{"compound": "copper zirconium telluride Cu₂Zr₅Te₁₂", "space_group": "P-3m1", "method": "PBEsol", "ρ [g/cm^3]": 6.58, "DOS at EF [per eV per atom]": 0.36}
{"compound": "Os-Nb-Ga compound Os₂NbGa", "space_group": "Fm-3m", "method": "r2SCAN", "E_form [eV atom⁻¹]": -0.3}
{"compound": "ordered ZnTe₀.₂Se₀.₈", "space_group": "I-4m2", "system": "temperature: 300, bands: hse06, carriers: holes, doping: 19", "method": "strained cells' stresses (r2SCAN)", "longitudinal elastic constant cl (input to AMSET) [GPa]": 100}
{"compound": "wurtzite-stannite CdCu₂GeS₄", "space_group": "Pmn2₁", "method": "r2SCAN", "r2SCAN electronic dielectric constant": 7.87}
{"compound": "LiLaSn2", "space_group": "Cmcm", "method": "PBEsol", "ρel-ph (T = 300 K, lowest-resistivity direction) [μΩ cm]": 32.82, "resistivity anisotropy ρ_max/ρ_min": 4.09, "phonon-limited electrical resistivity at 77 K from the Ziman formula [μΩ cm]": 9.55, "phonon-limited temperature coefficient of resistivity α (300 K) [% per K]": 0.35, "Drude transport lifetime τtr at room temperature [fs]": 11.6, "PBEsol plasma energy [eV]": 3.06}
{"compound": "YPt2In", "space_group": "P63/mmc", "system": "wavelength: 633, thickness: 10", "method": "PBEsol, for the best-conducting or the mean polarisation", "remark": "above a zero of ε1 at 2.78 eV that is too damped to count", "first plasmon energy Ep (best-conducting or mean polarisation) [eV]": 12.05}
{"compound": "Hf-Rh-Pd compound HfRh₂Pd", "space_group": "P4/mmm", "system": "wavelength: 633, thickness: 10", "method": "PBEsol, for the best-conducting or the mean polarisation", "remark": "above a zero of ε1 at 1.66 eV that is too damped to count", "first plasmon energy Ep (best-conducting or mean polarisation) [eV]": 9.81}
{"compound": "calcium titanium nitride CaTi₂N₃", "space_group": "P-3m1", "method": "r2SCAN", "volume [Å³ per atom]": 11}
{"compound": "Ca-Y-Pd-Au compound CaYPd₄Au₂", "space_group": "P4/mmm", "method": "r2SCAN", "E_form [eV atom⁻¹]": -0.8}
{"compound": "ZrNHCl₂", "space_group": "Pnma", "method": "r2SCAN+rVV10", "bulk modulus [GPa]": 42}
{"compound": "PbSiF₆", "space_group": "R-3m", "method": "r2SCAN", "magnetic moment [μB/atom]": 0.0}
{"compound": "TbSc4S5", "space_group": "C2/m", "method": "r2SCAN", "G [GPa]": 56, "Young modulus [GPa]": 142}
{"compound": "Th-Ir-Be-Al compound Th₃IrBe₂Al₃", "space_group": "P-62m", "method": "r2SCAN", "volume [Å³ per atom]": 20}
{"compound": "In₂BF₅", "space_group": "Pnnm", "method": "r2SCAN with independent particles and HSE06's gap, where absorption reaches 1 per μm", "remark": "by direct transitions alone, 0.11 eV above the indirect gap", "absorption onset (α = 1 μm⁻¹) [eV]": 4.07}
{"compound": "AgTi4S8", "space_group": "P2/m", "method": "r2SCAN+rVV10, from the Fermi surface", "mean plasma frequency [eV]": 2.26}
{"compound": "Hg₈Sb₃O₄F₁₅", "space_group": "P-1", "method": "r2SCAN with independent particles and HSE06's gap, at 589 nm", "Δn at 589 nm (for hν < direct Eg)": 0.422, "sub-direct-gap refractive index n(589 nm)": 1.95}